Computed values

DFT-r2SCAN predicts that CuLi$_2$Ge (space group F-43m) has a bulk modulus K of 68 GPa. DFT-PBE gives Ni4B3 (space group C2/c) a bulk modulus K of 219 GPa. DFT-PBE gives LiB$_6$S$_3$ (space group C2/m) a bulk modulus K of 108 GPa. DFT-PBE predicts that Au$_4$Li (space group I4/m) has a bulk modulus K of 109 GPa. DFT-r2SCAN predicts that GaHg$_3$La$_2$ (space group P6/mmm) has a bulk modulus K of 63 GPa. DFT-r2SCAN gives ScCuC (space group F-43m) a bulk modulus K of 157 GPa. DFT-PBE predicts that LaAgOS (space group P4/nmm) has a bulk modulus K of 73 GPa. r2SCAN+rVV10 predicts that CrMn$_3$RbO$_8$ (space group P2/m) has a bulk modulus K of 60 GPa. DFT-r2SCAN gives PdNiAs (space group P-62m) a bulk modulus K of 166 GPa. DFT-PBE predicts that spinel lithium tetrachlorozincate has a bulk modulus K of 32 GPa. DFT-r2SCAN predicts that Fe$_4$ScP$_{12}$ (space group Im-3) has a bulk modulus K of 167 GPa. DFT-r2SCAN predicts that FeBe3 (space group P3m1) has a bulk modulus K of 127 GPa. DFT-r2SCAN predicts that antiperovskite TlCa$_3$N has a bulk modulus K of 53 GPa. DFT-PBE predicts that monoclinic rhenium dioxide (space group P2$_1$/c) has a bulk modulus K of 281 GPa. DFT-r2SCAN gives NaB3O5 (space group Cc) a bulk modulus K of 52 GPa. DFT-r2SCAN predicts that CoNi2Sn4 (space group C2/m) has a bulk modulus K of 116 GPa. r2SCAN+rVV10 predicts that Tl2PbSnS4 (space group Cc) has a bulk modulus K of 28 GPa. r2SCAN+rVV10 predicts that AuCsI$_2$ (space group I-42m) has a bulk modulus K of 11 GPa. DFT-PBE gives Co$_3$PrB$_2$ (space group P6/mmm) a bulk modulus K of 196 GPa. DFT-r2SCAN gives Th2SnN2Br (space group I4/mmm) a bulk modulus K of 65 GPa. DFT-r2SCAN gives GaNa$_2$Sb (space group Fm-3m) a bulk modulus K of 29 GPa. DFT-r2SCAN predicts that NaBO2 (space group I-42d) has a bulk modulus K of 161 GPa. r2SCAN+rVV10 predicts that CrAlTlF$_7$ (space group P-1) has a bulk modulus K of 51 GPa. DFT-r2SCAN gives AlLiSiO$_4$ (space group Imma) a bulk modulus K of 207 GPa.